SnGe6Si3 in R3m, Ga substituting for Ge (site 3 of 6), 1 in 18; PBE (remark: doubtful: it relaxed to a cell whose proportions differ from the given one's by over 8%); substitution energy E_sub: 0.07 eV
CsCl-type potassium bromide, Cl incorporated on the Br sublattice, 1-in-16 replacement; PBEsol; substitution energy E_sub: -0.21 eV
BaAgBi in P63/mmc, K substituting for Ba, 1 in 8; PBEsol; substitution energy E_sub: 1.58 eV
SiGe in P3m1, Sb substituting for Ge (site 1 of 3), 1 in 12; SevenNet-l3i5 (machine-learned potential); substitution energy E_sub: 0.72 eV
indium gallium zinc oxide (InGaZnO4) in #160, H incorporated on the O sublattice (next to 3 In and 1 Zn), 1-in-16 replacement; PBE; substitution energy E_sub: 4.26 eV
hexagonal cadmium monosulfide, Al incorporated on the Cd sublattice, 1-in-18 replacement; PET-MAD-S 1.6 (machine-learned potential); substitution energy E_sub: -0.87 eV
CuAl3 in #12, Ga incorporated on the Al sublattice (next to 8 Al and 4 Cu), 1-in-27 replacement; RPBE (remark: doubtful: it includes the strain energy of another functional's geometry); substitution energy E_sub: 0.17 eV
WMo3Se4Te4 in #156, S incorporated on the Te sublattice (site 1 of 4), 1-in-16 replacement; PET-MAD-S 1.6 (machine-learned potential) (remark: doubtful: it includes the strain energy of another functional's geometry); substitution energy E_sub: -1.05 eV
GeSb2Se2Te2 in R3m, Cd substituting for Sb (next to 6 Se), 1 in 8; rVV10 (remark: doubtful: it includes the strain energy of another functional's geometry); substitution energy E_sub: -0.42 eV
ordered Ge0.1Si0.9 in #82, P incorporated on the Si sublattice (site 1 of 3), 1-in-27 replacement; SCAN (remark: doubtful: it includes the strain energy of another functional's geometry); substitution energy E_sub: 0.28 eV
CsGaRe2O6 in #123, Nb incorporated on the Re sublattice, 1-in-6 replacement; PBEsol (remark: doubtful); substitution energy E_sub: -3.99 eV
cubic Laves phase CaAl2, Ga incorporated on the Al sublattice, 1-in-16 replacement; PBEsol; substitution energy E_sub: -0.22 eV
ordered In0.25Ga0.75Sb in #160, Hg incorporated on the Ga sublattice (site 2 of 3), 1-in-12 replacement; PBE (remark: doubtful: it includes the strain energy of another functional's geometry); substitution energy E_sub: 0.87 eV
MgSc2Ga2 in #127, Pb incorporated on the Mg sublattice, 1-in-6 replacement; r²SCAN (remark: doubtful: it includes the strain energy of another functional's geometry); substitution energy E_sub: 0.00 eV
chromic fluoride (CrF3) in #167, Co incorporated on the Cr sublattice, 1-in-8 replacement; r²SCAN; substitution energy E_sub: 3.94 eV
ordered Si0.875Ge0.125 in #215, Sb incorporated on the Ge sublattice, 1-in-4 replacement; WC (remark: doubtful: it includes the strain energy of another functional's geometry); substitution energy E_sub: 0.89 eV
GaAl2P3 in P3m1, Cd substituting for Ga, 1 in 4; r²SCAN; substitution energy E_sub: 1.72 eV
cubic indium monoarsenide in #216, P incorporated on the As sublattice, 1-in-16 replacement; PBE; substitution energy E_sub: 0.03 eV
zinc-blende mercury(II) telluride, Al incorporated on the Hg sublattice, 1-in-16 replacement; PBEsol (remark: doubtful); substitution energy E_sub: -0.28 eV
MnSe in R-3m, Sb substituting for Se, 1 in 14; MACE-MPA-0 (machine-learned potential); substitution energy E_sub: 1.26 eV
cadmium tin diphosphide (CdSnP2) in #160, Sb incorporated on the Sn sublattice, 1-in-7 replacement; LDA (remark: doubtful: it includes the strain energy of another functional's geometry); substitution energy E_sub: 1.00 eV
layered LiTiO2 in #166, Al incorporated on the Li sublattice, 1-in-7 replacement; PBEsol; substitution energy E_sub: 0.66 eV
ZnCo2S4 in #141, Sb incorporated on the Zn sublattice, 1-in-4 replacement; PBEsol; substitution energy E_sub: 2.40 eV
cubic boron monophosphide, Hg incorporated on the B sublattice, 1-in-27 replacement; r²SCAN; substitution energy E_sub: 6.00 eV
VRuN in #119, Se incorporated on the N sublattice (next to 2 Ru and 4 V), 1-in-10 replacement; PBE; substitution energy E_sub: 2.65 eV
HfTi2N3 in I4/mmm, V substituting for Hf, 1 in 5; MACE-MPA-0 (machine-learned potential); substitution energy E_sub: 1.50 eV
TaSnS2Se2 in #6, Sb incorporated on the Se sublattice (next to 2 Sn and 1 Ta), 1-in-8 replacement; r2SCAN+D3(BJ); substitution energy E_sub: 1.48 eV
NbMoB4 in #191, Hf incorporated on the Nb sublattice, 1-in-4 replacement; r²SCAN (remark: doubtful: it includes the strain energy of another functional's geometry); substitution energy E_sub: -1.20 eV
magnesium scandium sulfide (MgSc2S4) in #141, Y incorporated on the Sc sublattice, 1-in-8 replacement; r²SCAN; substitution energy E_sub: -0.38 eV
ordered Ge0.5Si0.5O2 in #113, Sb incorporated on the Ge sublattice, 1-in-4 replacement; MACE-MPA-0 (machine-learned potential); substitution energy E_sub: 2.07 eV
CoAl3 in #123, Mn incorporated on the Co sublattice, 1-in-8 replacement; r2SCAN+rVV10; substitution energy E_sub: 0.64 eV
Nb2Cr2CN in #99, Ta incorporated on the Nb sublattice (next to 4 C and 1 N), 1-in-8 replacement; LDA (remark: doubtful: it includes the strain energy of another functional's geometry); substitution energy E_sub: -0.28 eV